First-principles data

According to DD-r2SCAN, the Zn–W complex (Zn_Ga–W_In) in InGaZnO₄ (P2/m, No. 10) (ordered cations, ground-state configuration in each charge state) (remark: not checked against measurements) has a minimum eigenvalue of the elastic dipole tensor P(q = +2), electron chemical potential at the VBM (positive for a defect that expands the host) of -1.3 eV, a second-largest principal value of the elastic dipole tensor Pij at q = +2 with the Fermi level at the valence band edge (positive sign for expansion) of 7.2 eV and a most positive principal value of the elastic dipole tensor for charge state +2, Fermi level pinned at the VBM (positive for an expansive defect) of 17.4 eV.
According to HSE06, Se replacing O in monoclinic ZrO₂ (P2₁/c, No. 14) (ground-state configuration in each charge state) (remark: not checked against measurements) has a minimum eigenvalue of the elastic dipole tensor P(q = +2), electron chemical potential at the VBM (positive for a defect that expands the host) of 12.7 eV, a second-largest principal value of the elastic dipole tensor Pij at q = +2 with the Fermi level at the valence band edge (positive sign for expansion) of 15.6 eV and a most positive principal value of the elastic dipole tensor for charge state +2, Fermi level pinned at the VBM (positive for an expansive defect) of 17.3 eV.
At the HSE06 level, W on In's site next to a vacancy of In in bixbyite In2O3 (Ia-3) (in its lowest form at each charge) (remark: not checked against measurements) shows a lowest principal elastic dipole moment at charge 0 (positive sign: defect expands the lattice) of -2.6 eV, a middle principal value of the elastic dipole tensor Pij at q = 0 (positive = expands the crystal) of 1.2 eV and a P1 in the 0 charge state (elastic dipole principal values ordered P1 ≥ P2 ≥ P3, positive for dilatation of the crystal) of 2.4 eV.
At the HSE06 level, Ti replacing Si in sinoite (Si₂N₂O) (ground-state configuration in each charge state) (remark: the supercell may bias an open shell's anisotropy; not checked against measurements) shows a minimum eigenvalue of the elastic dipole tensor P(q = -1), electron chemical potential at the VBM (positive for a defect that expands the host) of 6.9 eV, a second-largest principal value of the elastic dipole tensor Pij at q = -1 with the Fermi level at the valence band edge (positive sign for expansion) of 13.2 eV and a most positive principal value of the elastic dipole tensor for charge state -1, Fermi level pinned at the VBM (positive for an expansive defect) of 17.2 eV.
According to DD-r2SCAN, the H–vacancy complex (Hᵢ–V_Zr) in ZrSiO₄ (I4₁/amd, No. 141) (ground-state configuration in each charge state) (remark: not checked against measurements) has a minimum eigenvalue of the elastic dipole tensor P(q = -1), electron chemical potential at the VBM (positive for a defect that expands the host) of -2.9 eV, a second-largest principal value of the elastic dipole tensor Pij at q = -1 with the Fermi level at the valence band edge (positive sign for expansion) of 9.2 eV and a most positive principal value of the elastic dipole tensor for charge state -1, Fermi level pinned at the VBM (positive for an expansive defect) of 13.9 eV.
At the HSE06 level, Ge on Al's site next to a vacancy of Al in wurtzite AlN (P63mc) (in the lowest form on its migration path) (remark: a rival form or path lies close; not checked against measurements) shows a minimum eigenvalue of the elastic dipole tensor P(q = -2), electron chemical potential at the VBM (positive for a defect that expands the host) of -7.3 eV, a second-largest principal value of the elastic dipole tensor Pij at q = -2 with the Fermi level at the valence band edge (positive sign for expansion) of 16.7 eV and a most positive principal value of the elastic dipole tensor for charge state -2, Fermi level pinned at the VBM (positive for an expansive defect) of 16.9 eV.
At the HSE06 level, the Li–F complex (Li_Ga–F_O) in beta-Ga₂O₃ (C2/m, No. 12) (ground-state configuration in each charge state) (remark: not checked against measurements) shows a minimum eigenvalue of the elastic dipole tensor P(q = -1), electron chemical potential at the VBM (positive for a defect that expands the host) of 0.0 eV, a second-largest principal value of the elastic dipole tensor Pij at q = -1 with the Fermi level at the valence band edge (positive sign for expansion) of 0.6 eV and a most positive principal value of the elastic dipole tensor for charge state -1, Fermi level pinned at the VBM (positive for an expansive defect) of 1.6 eV.
According to r²SCAN, the Na–Zn complex (Naᵢ–Zn_Si) in c-Si (ground-state configuration in each charge state) has a minimum eigenvalue of the elastic dipole tensor P(q = -1), electron chemical potential at the VBM (positive for a defect that expands the host) of 9.1 eV, a second-largest principal value of the elastic dipole tensor Pij at q = -1 with the Fermi level at the valence band edge (positive sign for expansion) of 9.1 eV and a most positive principal value of the elastic dipole tensor for charge state -1, Fermi level pinned at the VBM (positive for an expansive defect) of 9.7 eV.
At the DD-r2SCAN level, N on O's site next to a vacancy of O in monoclinic HfO2 (P21/c) (in its lowest form at each charge) (remark: the supercell may bias an open shell's anisotropy; not checked against measurements) shows a lowest principal elastic dipole moment at charge 0 (positive sign: defect expands the lattice) of -1.1 eV, a middle principal value of the elastic dipole tensor Pij at q = 0 (positive = expands the crystal) of -0.4 eV and a P1 in the 0 charge state (elastic dipole principal values ordered P1 ≥ P2 ≥ P3, positive for dilatation of the crystal) of 1.8 eV.
At the DD-r2SCAN level, the Si–B complex (Si_C–B_C) in diamond (C) (ground-state configuration in each charge state) shows a minimum eigenvalue of the elastic dipole tensor P(q = +1), electron chemical potential at the VBM (positive for a defect that expands the host) of 17.4 eV, a second-largest principal value of the elastic dipole tensor Pij at q = +1 with the Fermi level at the valence band edge (positive sign for expansion) of 35.4 eV and a most positive principal value of the elastic dipole tensor for charge state +1, Fermi level pinned at the VBM (positive for an expansive defect) of 35.4 eV.
According to r²SCAN, Co replacing Si in 3C-SiC (ground-state configuration in each charge state) (remark: not checked against measurements) has a lowest principal elastic dipole moment at charge 0 (positive sign: defect expands the lattice) of -1.4 eV, a middle principal value of the elastic dipole tensor Pij at q = 0 (positive = expands the crystal) of -1.3 eV and a P1 in the 0 charge state (elastic dipole principal values ordered P1 ≥ P2 ≥ P3, positive for dilatation of the crystal) of 6.2 eV.
At the r²SCAN level, the H–vacancy complex (Hᵢ–V_Al) in α-Al₂O₃ (ground-state configuration in each charge state) (remark: not checked against measurements) shows a minimum eigenvalue of the elastic dipole tensor P(q = -2), electron chemical potential at the VBM (positive for a defect that expands the host) of -1.8 eV, a second-largest principal value of the elastic dipole tensor Pij at q = -2 with the Fermi level at the valence band edge (positive sign for expansion) of 9.0 eV and a most positive principal value of the elastic dipole tensor for charge state -2, Fermi level pinned at the VBM (positive for an expansive defect) of 13.2 eV.